Calculated properties

wurtzite AlN (P63mc), Ga on Al's site next to Li on Al's site, charge -1, spin 1/2, about Cs symmetry, nucleus: N with 2 Al at 1.88 Å, 1 Ga at 1.93 Å and 1 Li at 2.36 Å, with the most spin by r²SCAN on HSE06 geometries (remark: in a test radical the isotropic part was over 25% off the all-electron value) => isotropic ¹⁴N hfcc 44.2 MHz, nitrogen-14 anisotropic hyperfine parameter (A∥ − a)/2 32.9 MHz